Computed values

At the r2SCAN+rVV10 level, a neutral Si atom on In's site in clean InN(0001) surface with indium adatoms in a (2×2) arrangement (surface cell area 1.30 nm²) (remark: the polar slab has an unscreened field) shows a mean length of the Si atom's bonds to the host (in an adatom's place) of 2.49 Å, a mean length of the Si atom's bonds to the host (in the top atomic layer (a site that bears an adatom)) of 1.99 Å, a mean length of the Si atom's bonds to the host (in the top atomic layer (a threefold site)) of 1.71 Å, a mean length of the Si atom's bonds to the host (in the third atomic layer) of 1.80 Å and a mean length of the Si atom's bonds to the host (in the fifth atomic layer) of 1.80 Å.